First-principles data

Task: estimate the DFT-r2SCAN result for Li2IrCl6 (space group Pnnm).
Answer: net moment 0.1 μB per atom

Q: What does DFT-r2SCAN give for tetragonal intermetallic FePd9Bi2 (space group P4/mmm)?
A: The net moment is 0.4 μB per atom.

Task: estimate the DFT-r2SCAN result for Fe4Rh2Ir3 (space group C2/m).
Answer: net moment 0.0 μB per atom

Task: estimate the r²SCAN+U result for trigonal cesium potassium molybdenum fluoride CsKMoF6 (space group P-31c).
Answer: net moment 0.2 μB per atom

Task: estimate the DFT-r2SCAN result for tetragonal lanthanum titanium arsenide LaTiAs (space group P4/nmm).
Answer: net moment 0.0 μB per atom

Task: estimate the DFT-r2SCAN result for orthorhombic ordered Zr0.75Ti0.25 (space group Pmmn).
Answer: net moment 0.0 μB per atom

Measurements on CuCrRhSe4 (spinel, Fd-3m) find a saturation moment per atom of 0.314 μB (4.5 K).
Q: What does DFT-r2SCAN give for orthorhombic copper chromium rhodium selenide CuCrRhSe4 (space group Imma)?
A: The net moment is 0.3 μB per atom.

Task: estimate the r²SCAN+rVV10 result for orthorhombic strontium calcium manganese selenide SrCaMnSe3 (space group Cmcm).
Answer: net moment 0.0 μB per atom

Task: estimate the r²SCAN+U result for CrTaO4 (space group Pbcn).
Answer: net moment 0.0 μB per atom

Q: What does DFT-r2SCAN give for V3Cr2Fe (space group P4/mmm)?
A: The net moment is 0.2 μB per atom.

Q: What does r²SCAN+U give for monoclinic barium vanadium fluoride BaV2F8 (space group C2/m)?
A: The net moment is 0.0 μB per atom.

Q: What does r²SCAN+U give for CsVF4 (space group P2/c)?
A: The net moment is 0.0 μB per atom.

Q: What does r²SCAN+rVV10 give for monoclinic europium protactinium iodide EuPaI6 (space group C2/c)?
A: The net moment is 1.0 μB per atom.

Q: What does DFT-r2SCAN give for Li2CaRhF8 (space group Cmmm)?
A: The net moment is 0.0 μB per atom.

Task: estimate the DFT-r2SCAN result for Ti4PtBi2 (space group I4/mcm).
Answer: net moment 0.6 μB per atom

Task: estimate the DFT-r2SCAN result for triclinic silver iridium oxide AgIrO3 (space group P-1).
Answer: net moment 0.0 μB per atom

Q: What does DFT-r2SCAN give for monoclinic CoSc2GeSi (space group C2/m)?
A: The net moment is 0.0 μB per atom.

Q: What does r²SCAN+U give for orthorhombic barium titanium tantalum oxide Ba5Ti4TaO15 (space group Cmmm)?
A: The net moment is 0.0 μB per atom.

Q: What does DFT-r2SCAN give for monoclinic sodium plutonium oxide Na2Pu2O7 (space group C2/m)?
A: The net moment is 0.4 μB per atom.

Task: estimate the DFT-r2SCAN result for CaCu2AlS4 (space group I-42m).
Answer: net moment 0.0 μB per atom

Q: What does DFT-r2SCAN give for Mn4Co3Rh (space group I4/mmm)?
A: The net moment is 2.0 μB per atom.

Task: estimate the DFT-r2SCAN result for rhombohedral rubidium protactinium uranium oxide Rb2PaU3O12 (space group R-3m).
Answer: net moment 0.1 μB per atom

Task: estimate the DFT-r2SCAN result for monoclinic intermetallic Ba2CaMg2 (space group P2_1/m).
Answer: net moment 0.0 μB per atom

Q: What does DFT-r2SCAN give for tetragonal intermetallic ZrCr2 (space group I4_1/amd)?
A: The net moment is 0.0 μB per atom.